Calculated properties

α-cristobalite SiO2(101) with 4.9 single silanols per nm², band of the rock of CH3 bonded to Si (the higher in wavenumber of 2 such; 2 modes per cell) at the reacting site after the step O-H* + SiMe2(NMe2)2 → O-SiMe2(NMe2)* + HNMe2, 1.6 nm² cell by r2SCAN+rVV10 (remark: such values missed their lab check in r2SCAN+rVV10; the product may have lower forms) -> lower end of the band's harmonic frequency range 840 1/cm, position of the band's highest-lying mode in the harmonic approximation 859 1/cm, harmonic vibrational frequency for an electric field normal to the surface 858 1/cm, ν̃_harm for in-plane polarised light 843 1/cm
otherwise H-passivated (110) surface of Si, band of the bend of GeH bonded to three Si (2 modes per cell) at the reacting site before the step Cl* + H* → HCl(g) (at two bonded surface atoms (Si-Cl and Ge-H)), lateral cell size 1.3 nm² by r2SCAN+rVV10 -> lower end of the band's harmonic frequency range 571 1/cm, position of the band's highest-lying mode in the harmonic approximation 589 1/cm
hydroxylated α-Al2O3(0001), with 5.1 terminal OH and 5.1 bridging OH per nm², band of the bend of OH bonded to three Al (the lower in wavenumber of 2 such; 7 modes per cell), 1.4 nm² cell by r2SCAN+rVV10 (remark: such values missed their lab check in r2SCAN+rVV10) -> lower end of the band's harmonic frequency range 695 1/cm, position of the band's highest-lying mode in the harmonic approximation 744 1/cm
β-Si3N4(0001) with 6.0 Cl and 6.0 NH per nm², band of the antisymmetric Si-N stretch of NH bonded to two Si (mixed with the bend of NH bonded to two Si; motion of the slab's own bonds; 9 modes per cell), lateral cell size 1.5 nm² by r2SCAN+rVV10 (remark: such values missed their lab check in r2SCAN+rVV10) -> lower end of the band's harmonic frequency range 962 1/cm, position of the band's highest-lying mode in the harmonic approximation 977 1/cm